We ran r2SCAN+rVV10 on Ba<sub>3</sub>FeS<sub>5</sub> in Pnma and found that its fractional change in magnetic moment per fractional change in volume is 0.19 and its bulk modulus B is 45.9 GPa.